Calculated properties

ωB97M-V/SMD//B3LYP-D4 run on solution-phase oxidation of the Ge-Ge linkage of GeH(GeH3)(OH)-GeH3 (a molecular cluster representing germanium) by H2O2 together with HCl in water, 3 extra explicit H2O, preassociated etchant at 1 mol/L, multistep oxidation (remark: this method missed its lab check) finished: ΔG of the reactant complex vs. separated reactants (25 °C) = 2.4 kJ/mol, G(first intermediate, adduct) − G(separated reactants) at 25 °C = 5.4 kJ/mol, ΔG(IM2) relative to isolated reactants (adduct, T = 25 °C) = 28.8 kJ/mol, Gibbs energy of the third transition state relative to the separated reactants (2 Ge-O bonds form, Ge-Ge breaks, O-O breaks and H transfer, 25 °C) = 118.2 kJ/mol, Gibbs energy ΔG of the post-reactive complex relative to the reactants at infinite separation (25 °C) = -366.5 kJ/mol